1. La₃Rh₂Al₉ (Immm, orthorhombic): r²SCAN Bader volume averaged over La sites 22.2 Å³, Bader volume averaged over Rh sites 27.5 Å³, Bader volume averaged over Al sites 17.6 Å³
2. Ti4TaIn (C2/m): r²SCAN Bader volume averaged over Ti sites 14.2 Å³, Bader volume averaged over Ta sites 25.6 Å³, Bader volume averaged over In sites 25.3 Å³
3. CaYCo₂Si₄ (Amm2, orthorhombic): r²SCAN Bader volume averaged over Ca sites 12.6 Å³, Bader volume averaged over Y sites 14.7 Å³, Bader volume averaged over Co sites 15.4 Å³, Bader volume averaged over Si sites 18.2 Å³
4. CaPd₂SnSb (P4/nmm, tetragonal): r²SCAN Bader volume averaged over Ca sites 15.0 Å³, Bader volume averaged over Pd sites 23.0 Å³, Bader volume averaged over Sn sites 23.5 Å³, Bader volume averaged over Sb sites 26.3 Å³
5. BaW6O18 (P6mm): r²SCAN+U Bader volume averaged over Ba sites 29.1 Å³, Bader volume averaged over W sites 8.8 Å³, Bader volume averaged over O sites 14.4 Å³
6. Mg16TiAl12 (I-43m): r²SCAN Bader volume averaged over Mg sites 8.1 Å³, Bader volume averaged over Ti sites 16.0 Å³, Bader volume averaged over Al sites 34.7 Å³
7. Sr2Ir2In3Sn (Cm): r²SCAN Bader volume averaged over Sr sites 19.4 Å³, Bader volume averaged over Ir sites 27.7 Å³, Bader volume averaged over In sites 24.8 Å³, Bader volume averaged over Sn sites 26.0 Å³
8. Rb₃GdSi₂O₇ (P6₃/mmc, hexagonal): r²SCAN Bader volume averaged over Rb sites 24.7 Å³, Bader volume averaged over Gd sites 14.5 Å³, Bader volume averaged over Si sites 2.8 Å³, Bader volume averaged over O sites 16.6 Å³
9. ordered Rb₀.₈Na₀.₂At (R3̄m, rhombohedral): r²SCAN+rVV10 Bader volume averaged over Rb sites 31.0 Å³, Bader volume averaged over Na sites 11.5 Å³, Bader volume averaged over At sites 69.2 Å³
10. Y2Si9B36C (Cm): r²SCAN Bader volume averaged over Y sites 13.8 Å³, Bader volume averaged over Si sites 13.0 Å³, Bader volume averaged over B sites 9.1 Å³, Bader volume averaged over C sites 14.6 Å³
11. CsTi₂Cl₇ (P2/c, monoclinic): r²SCAN+U+rVV10 Bader volume averaged over Cs sites 36.3 Å³, Bader volume averaged over Ti sites 9.6 Å³, Bader volume averaged over Cl sites 29.0 Å³
12. SnV₃O₉ (Cc, monoclinic): r²SCAN+U Bader volume averaged over Sn sites 9.8 Å³, Bader volume averaged over V sites 8.0 Å³, Bader volume averaged over O sites 18.0 Å³